DFT results

When Hg<sub>2</sub>Mg<sub>3</sub>ZnS<sub>4</sub>Se<sub>2</sub> (space group Pm, monoclinic) is calculated with r2SCANh (remark: doubtful: it includes the strain energy of another functional's geometry), the energy of mixing ΔE<sub>mix</sub> (reference states: HgZn<sub>2</sub>S<sub>2</sub>Se and HgMg<sub>2</sub>S<sub>2</sub>Se, both in space group R3m) is 4.600 meV atom⁻¹.

We ran CHGNet 0.3.0 (machine-learned potential) on Ta<sub>2</sub>Li (space group P2<sub>1</sub>/m, monoclinic) (external pressure of 10 GPa) (remark: doubtful: it relaxed to a cell whose proportions differ from the given one's by over 8%) and found that its lowest optical phonon frequency at Γ (imaginary shown as negative) is 59.95 cm⁻¹.

We ran PBEsol on InLa<sub>2</sub>Zn<sub>3</sub>Al<sub>4</sub> (space group P-4m2, tetragonal) and found that its atomic volume is 20 Å³/atom.

When Cu2ZnTiS2Se2 (space group Fmm2) is calculated with r2SCAN, the lowest optical phonon frequency at Γ (imaginary shown as negative) is 67.35 cm⁻¹.